Simulation summary

Crystal & Symmetry & System & Method & Remark & Result \\
\hline
methylated a-SiO$_2$ slab modeling SiOCH, bearing 2.8 Si-CH$_3$ groups and 1.4 OH groups per nm² & - & reaction [C4H12NSi]* + Ru(dmbd)(CO)3 → [C4H12NSi]Ru(dmbd)(CO)2* + CO (Ru(dmbd)(CO)3 = tricarbonyl(2,3-dimethylbutadiene)ruthenium) at a full inhibitor layer of bis(dimethylamino)dimethylsilane (bound by SiMe2(NMe2)2 + H* → SiC4H12N* + C2H7N; 0.7 per nm²), surface cell area 1.45 nm², p = 10 Pa & transition-state theory on rev-vdW-DF2//r2SCAN+rVV10 & not checked against measurements; an unconfirmed saddle; one patch of a glass that a learned potential made; the slab may have a lower form; with estimated vibrations & log10 of the net rate per site in s⁻¹, ignoring competing reactions (150 °C) -17.4; log10 of the net rate per site in s⁻¹, ignoring competing reactions (250 °C) -14.6; log10 of the net rate per site in s⁻¹, ignoring competing reactions (350 °C) -12.6 \\
the reaction SiCH3* → CH3* + Si* on Si-terminated TaSi2(10-12) & - & - & optB88-vdW//rev-vdW-DF2 & not checked against measurements & reaction energy (each species adsorbed separately) 0.20 eV \\
clean Cu(110) surface after uptake of 5.6 I atoms/nm² & - & removal of one surface atom as CuI(g), 0.72 nm^2 surface supercell & r2SCAN+rVV10 & not checked against measurements; an upper bound & removal energy (at the easiest site found, with any ligands taken from the surface) 4.49 eV \\
amorphous InGaZnO$_4$ & - & O atom (bonded to 3 In and 1 Zn; 2.73 Å from the defect) at an O vacancy (charge +2; the missing O was bonded to 2 In and 2 Zn; nearest metals Zn at 2.2 Å, In at 2.4 Å, In at 2.4 Å, Ga at 3.0 Å and Zn at 3.5 Å) & r2SCAN meta-GGA & such values missed their lab check; a learned potential made the glass; includes a lasting rearrangement of the glass & quadrupole coupling C_Q of ¹⁷O 4.78 MHz; field-gradient asymmetry η 0.27 \\
amorphous multicomponent oxide with In, Ga and Zn cations in a mole ratio of 3:2:1 & - & O atom (bonded to 2 In and 1 Ga; 3.01 Å from the defect) at interstitial H (charge +1; as a hydroxyl; nearest metals Ga at 2.4 Å, Ga at 2.7 Å, In at 2.8 Å, Ga at 3.1 Å and Ga at 3.4 Å) & r2SCAN meta-GGA & not checked against measurements; a learned potential made the glass; without the cell's charged background, about 0.2 eV higher per unit of positive charge; with the core hole its sign may differ & initial-state O 1s binding-energy shift (relative to its element's mean in the defect-free film) 0.07 eV; initial-state O 1s binding-energy shift (relative to the same atom without the defect) 0.18 eV \\
4H-SiC & - & Al atom occupying a Si lattice site, 4H polytype, charge 0, spin 1/2, on the hexagonal site of Si, about C1 symmetry, nucleus: C with 4 Si at 1.88 to 1.90 Å, 3.01 Å from the atom with the most spin & PBEsol on HSE06 geometries & the cell is far too small for this state; sensitive to the k-mesh; rough, as it's sensitive to the k-mesh & isotropic ¹³C hyperfine coupling a 2.25 MHz; axial ¹³C hyperfine coupling b (A∥ = a + 2b) 4.20 MHz \\
bare a-HfO$_2$ slab & - & reaction Hf* + 2 Ga(CH3)3(g) → [2 Ga in Hf's place, with 2 CH3 adsorbed]* + Hf(CH3)4(g) at a top Hf atom (originally bonded to 5 O), 1.19 nm^2 surface supercell & RPBE//r2SCAN+rVV10 & not checked against measurements; one patch of a glass that a learned potential made; the new atom lies far from the old one's site & reaction energy of the conversion 2.90 eV \\
Li_i in amorphous LaAlO$_3$ & - & q = +1, midgap Fermi level, mean over the most stable site in each supercell & r2SCAN+rVV10 on r2SCAN geometries & not checked against measurements; a learned potential made the glass & solution energy (against bulk Li) -1.88 eV; solution energy (against a free Li atom) -3.50 eV \\
amorphous multicomponent oxide with In, Ga and Zn cations in a mole ratio of 10:1:1 & - & O atom (bonded to 3 In and 1 Zn; 3.35 Å from the defect) at an O vacancy holding two H (charge 0; as two H on metals; the missing O was bonded to 3 In and 1 Zn; nearest metals In at 2.1 Å, In at 2.2 Å, Zn at 2.3 Å, In at 3.1 Å and In at 3.2 Å) & HSE06 on r2SCAN geometries & such values missed their lab check; a learned potential made the glass & quadrupole coupling C_Q of ¹⁷O 2.09 MHz \\
amorphous gallium zinc oxide with an atomic Ga:Zn ratio of 5:1 & - & O atom (bonded to 2 Ga and 1 Zn; to 3 Ga and 1 Zn without the defect; 3.19 Å from the defect) at an O vacancy (charge 0; the missing O was bonded to 2 Ga and 2 Zn; nearest metals Zn at 1.6 Å, Ga at 1.6 Å, Zn at 2.2 Å, Ga at 2.3 Å and Ga at 3.2 Å) & HSE06 on r2SCAN geometries & such values missed their lab check; a learned potential made the glass & quadrupole coupling C_Q of ¹⁷O 5.38 MHz \\
reaction CH$_3$CH(CH$_3$)NCHCHO* + O* → CH$_3$CH(CH$_3$)NCHCO* + OH* on the Ni(111) surface & - & - & harmonic transition-state theory on rev-vdW-DF2 & this method missed its lab check on barriers & log10 of the forward rate constant in s⁻¹ (200 °C, per site at unit coverages) 2.1; log10 of the forward rate constant in s⁻¹ (300 °C, per site at unit coverages) 4.0; log10 of the forward rate constant in s⁻¹ (400 °C, per site at unit coverages) 5.4; log10 of the backward rate constant in s⁻¹ (300 °C, per site at unit coverages) 3.3 \\
S substituting for Cu at the (211) twin boundary in θ-CuAl$_2$ & - & on the most open Cu site of the GB, 1 solute/0.74 nm² & r2SCAN meta-GGA & not checked against measurements; the solute relaxes over 1 Å off that site & segregation energy from a substitutional site in bulk CuAl2 (negative if bound) -0.06 eV \\
isolated Tc⁰–Pt⁰ atom pair & - & Pt → Tc (at rest), vs. E$_{lab}$, classical scattering on the repulsive part of V(r), lowest state found & scalar-relativistic r2SCAN & not checked against measurements & nuclear stopping cross section (at 299 eV) 658 eV Å²; nuclear stopping cross section (at 898 eV) 1340 eV Å²; nuclear stopping cross section (at 2993 eV) 2670 eV Å²; nuclear stopping cross section (at 8978 eV) 4520 eV Å² \\
β-Si$_3$N$_4$(0001) slab first terminated by 6.0 F and 6.0 NH per nm², now with 3 additional F in place of each of 2.0 N per nm² & - & reaction N(surface) + 3 HF(g) → 3 F(surface) + NH3(g), 1.50 nm^2 surface supercell & r2SCAN+rVV10 & not checked against measurements; a rebuilt layer, which a real surface needn't reach & mean reaction energy (from zero up to this coverage) -2.67 eV; mean reaction energy (from 1.3 per nm² up to this coverage) -3.13 eV \\
isolated Sc⁰–Mo⁰ atom pair & - & collision: head-on, energy: CM frame, electronic state: lowest found & scalar-relativistic ωB97M-V & not checked against measurements & distance of closest approach (at 1000 eV) 0.575 Å; distance of closest approach (at 3000 eV) 0.3949 Å \\
surface decomposition of SiCl$_3$N(CH$_3$)$_2$* to SiCl$_2$N(CH$_3$)$_2$* + Cl* on the Si termination of NbSi$_2$(10-12) & - & - & RPBE//rev-vdW-DF2 & - & energy of the transition state relative to the gas-phase reactant 1.30 eV \\
heterophase boundary joining fcc Cu(111) to B20-structured CoSi(001) & - & bottom-to-top order, 14:4 surface-cell match, maximum strain 0.5%, 8° twist between close-packed rows of successive crystals & r2SCAN meta-GGA & an idealized interface & net Bader charge per area of the lower Cu -0.1 e/nm²; net Bader charge per area of the upper CoSi 0.1 e/nm² \\
InP & F-43m & ordered alloy with Ga substituting for 1 of 4 In atoms, P-43m In$_3$GaP$_4$ cell, zero net charge, [111] tensile loading, transverse and shear stresses relaxed & DFT (PBEsol) & - & true tensile stress (at 14.4% tensile strain) 12.3 GPa; true tensile stress (at 15% tensile strain) 12.3 GPa; true tensile stress (at 15.6% tensile strain) 12.2 GPa; true tensile stress (at 16.2% tensile strain) 11.3 GPa; true tensile stress (at 17.5% tensile strain) 10.6 GPa \\
the reaction Al(CH2CHCH2)(CH3)2* → Al(CH2CHCH2)(CH3)* + CH3* on Al/Co-terminated CoAl(110) & - & - & harmonic transition-state theory on r2SCAN+rVV10//rev-vdW-DF2 & the same calculation in rev-vdW-DF2 missed its lab check on barriers; a bond is so stretched that an adsorbate may be little more than its pieces; the path may not begin at the reactant's pose; the slab's lower magnetic state isn't used & log10 of the forward rate constant in s⁻¹ (200 °C) 9.7; log10 of the forward rate constant in s⁻¹ (300 °C) 10.0; log10 of the forward rate constant in s⁻¹ (400 °C) 10.3 \\
amorphous multicomponent oxide with In, Ga and Zn cations in a mole ratio of 1:1:2 & - & Zn atom (neighbours O at 1.89, 1.95 and 1.96 Å; nearest metal Ga at 2.77 Å; 1.9 Å from the defect) at an O vacancy (charge +1; the missing O was bonded to 1 In, 1 Ga and 2 Zn; nearest metals Ga at 1.9 Å, Zn at 1.9 Å, In at 2.1 Å, Zn at 2.4 Å and In at 3.3 Å) & HSE06 on r2SCAN geometries & not checked against measurements; a learned potential made the glass; it may ionize in a larger cell; the isotropic part lacks core polarization; this form is never the stable one in HSE06 & isotropic ⁶⁷Zn hyperfine coupling 49.5 MHz; principal ⁶⁷Zn hyperfine value (smallest in size) 42.4 MHz; principal ⁶⁷Zn hyperfine value (middle in size) 43.8 MHz; principal ⁶⁷Zn hyperfine value (largest in size) 62.2 MHz \\
aqueous equilibrium [YF4(H2O)3]⁻ ⇌ [YF4(OH)(H2O)]²⁻ + H2O + H⁺ & - & - & r2SCAN-D4/SMD//B3LYP-D4 with 12 explicit outer waters & the same calculation in ωB97M-V/SMD missed its lab check; the method's mean absolute error on like measurements is 2.6 log units & pKa at 25 °C 9.1 \\
an isolated pair of neutral K and V atoms & - & lowest electronic state found, spin-unrestricted & scalar-relativistic ωB97M-V & unlike r2SCAN's & net number of unpaired spins (2 Å apart) 4; net number of unpaired spins (2.2 Å apart) 4 \\
hydrogen-free a-SiOC containing 9 at.% carbon (Si$_{42}$C$_{10}$O$_{64}$ cell) & - & reaction Si-C + NH3 → Si-NH2 + H-C of one molecule with one Si-C bond, at one 1.96 Å bond picked for a low product, with the attacked Si bonded to 3 O and 1 C, and the leaving C to 4 Si at angles of 105°, 106° and 127° to the bond & r2SCAN+rVV10 & this method missed its lab check on reaction energies; the glass is a bond-switching model & free energy of reaction (each gas at 1 bar, 25 °C) -1.45 eV; free energy of reaction (each gas at 1 bar, 400 °C) -0.82 eV; free energy of reaction (each gas at 1 bar, 900 °C) -0.02 eV \\
ZnTe & F-43m & 30° Shockley partial, Burgers vector 1/6⟨112⟩, line along ⟨110⟩, glide plane (111), lowest core structure found, dipole array with cores 21 Å apart & HSE06 on r2SCAN geometries & this method missed its lab check & highest filled level above the bulk valence band (over both cores, with a bulk gap of 2.24 eV) 0.50 eV; lowest empty level above the bulk valence band (over both cores, with a bulk gap of 2.24 eV) 2.08 eV \\
bare tungsten(110) & - & reaction SiH2(NEt2)2 → SiH2(NEt2)* + NEt2* (SiH2(NEt2)2 = bis(diethylamino)silane), surface cell area 1.13 nm², p = 10 Pa & transition-state theory on r2SCAN+rVV10 & this method missed its lab check on sticking probabilities; crowded by its periodic images; the product can fall back, so it assumes a further step that takes 1 s; with estimated vibrations & log10 of the net rate per site in s⁻¹, ignoring competing reactions (150 °C) -2.8; log10 of the net rate per site in s⁻¹, ignoring competing reactions (250 °C) -2.2; log10 of the net rate per site in s⁻¹, ignoring competing reactions (350 °C) -1.9; log10 of the net rate per site in s⁻¹, ignoring competing reactions (450 °C) -1.6 \\
isolated H⁰–Mn⁰ atom pair & - & lowest state found, referenced to the free atoms & scalar-relativistic r2SCAN & not checked against measurements & interaction energy (1.2 Å apart) -0.276 eV; interaction energy (1.3 Å apart) -1.091 eV \\
Si$_3$Ge (P-4m2) containing 1.5×10²¹ As atoms/cm³ in place of 4.17% of the Si atoms & - & ordered alloy, periodic array of neutral dopants, site beside 2 Si and 2 Ge, at the undoped r2SCAN lattice, site symmetry mm2, no spin-orbit coupling & r2SCAN meta-GGA & the same calculation in HSE06 missed its lab check; another form is close in energy, and other methods may prefer it; the sampled k-points may miss some valleys & Fermi level above the valence band edge 1.068 eV; optical effective mass of the electrons 0.479 m_e; unscreened plasma energy 2.08 eV \\
gas-phase oxygen transfer Rh(acac) + N2O → RhO(acac) + N2 & - & acac: acetylacetonate & ωB97X-D3(BJ) & a ground state's spin is unsure & Hirshfeld charge on the Rh in the first reactant 0.36 e \\
unsupported (110) nanosheet comprising 8 cationic layers of orthorhombic Pca21-Hf$_{0.5}$Zr$_{0.5}$O$_2$ & - & c-axis polarization, alternating hafnium and zirconium planes, HCl uptake of 3 per 37 Å² per side & r2SCAN+rVV10 & not checked against measurements & change from the bulk in the spacing between cation layers 1 and 2 (counted from the surface, mean of both faces) 7.5 %; change from the bulk in the spacing between cation layers 2 and 3 (counted from the surface, mean of both faces) -3.2 %; change from the bulk in the spacing between cation layers 3 and 4 (counted from the surface, mean of both faces) 3.9 %; change from the bulk in the spacing between cation layers 4 and 5 (counted from the surface, mean of both faces) -1.7 % \\
aqueous reaction C6H18O3Si3 (SMILES C[Si]1(C)O[Si](C)(C)O[Si](C)(C)O1) + H2O → Si(OH)(CH3)2(OSi(CH3)2(OSi(OH)(CH3)2)) & - & 1 molar in pure water, molecules treated as undissociated, explicit solvent omitted & DLPNO-CCSD(T)/CBS//B3LYP-D4 plus ωB97M-V/SMD solvation & checked against only a few measurements & Gibbs energy of reaction at 25 °C 21.1 kJ/mol \\
clean (0001) surface of ruthenium & - & surface Ru atom (bonded to 9 Ru, and to N of the adsorbate; 0.1 Å above the adsorbate-free surface's top heavy atom) beside reacted SiH2(NEt2)2 (split into C8H20N2Si (on Ru) and 2 × H (on Ru)), at a coverage of 0.63/nm² & r2SCAN+rVV10 & other products may be lower & shortest bond length Ru-Ru 2.61 Å; longest bond length Ru-Ru 2.76 Å; bond length Ru-N (to the adsorbate) 2.30 Å \\
InN & P6$_3$mc & (0001) Shockley partial with b = 1/3⟨1-100⟩ and 90° character, b = 1/3⟨1-100⟩, ξ ∥ ⟨11-20⟩, gliding on (0001), best core geometry from the search, dipole configuration under periodic boundary conditions, core spacing 12 Å & LAK on r2SCAN geometries & the same calculation in HSE06 missed its lab check; the cell has little or no gap, so it may not be converged; bands overlap or are partly filled & highest filled level above the bulk valence band (over both cores, with a bulk gap of 0.23 eV) 1.08 eV; lowest empty level above the bulk valence band (over both cores, with a bulk gap of 0.23 eV) 1.10 eV \\